Computed values

| formula | symmetry | functional | remark | result |
|---|---|---|---|---|
| Rb2NaGaAs2 | No. 72 | hybrid DFT (HSE06) | - | calculated E_gap 1.60 eV |
| GdMo2Al4 | No. 139 | DFT (r2SCAN) | - | perceptual lightness L* 75; CIELAB a* 0.00; CIE 1976 b* coordinate 1; chroma C* 1 |
| Ba2Mo2N5 | No. 12 | DFT (r2SCAN) | metallic, and in good metals electrons carry most of the heat | B/G ratio 1.93; longitudinal elastic wave velocity (vl) 5.21 km s⁻¹; transverse wave speed cT 2.89 km s⁻¹; Debye velocity 3.22 km s⁻¹; θ_Debye 374 K; amorphous limit of the lattice thermal conductivity 0.93 W m-1 K-1 |
| SrBi2Te4 | No. 166 | r²SCAN with spin–orbit coupling | - | r²SCAN bandgap including SOC 0.00 eV |
| In2AlMoO6 | No. 146 | r²SCAN+U | - | net magnetic moment μ 0.00 μB per atom |
| Pd7InSn2 | No. 139 | DFT (r2SCAN) | - | mean Bader effective charge QB of Pd -0.34 e; mean Bader effective charge QB of In 0.83 e; mean Bader effective charge QB of Sn 0.78 e |
| HfP2S6 | No. 43 | r²SCAN+rVV10 | - | conduction-band effective mass along c 0.96 m0; me*[100] 1.8 m0; me* along b 10 m0 |
| Nb2MoRu5B2 | No. 127 | DFT (r2SCAN) | - | DOS at the Fermi level 0.28 per eV per atom |